Zn diffusion along the coincidence interface of Ru(0001) with Ti-terminated TiN(111) (matched at 16:13 surface cells, rotated by 13.9°, TiN strained by 0.3% and 0.3%) was studied in GGA-PBEsol (remark: the same calculation in r2SCAN missed its lab check; an idealized interface), where its ΔE_sub of Zn relative to the most stable Zn state there equals 0.00 eV and its energy difference between the substitutional Zn–vacancy pair on Ru sites and the most stable state of Zn there equals 1.62 eV.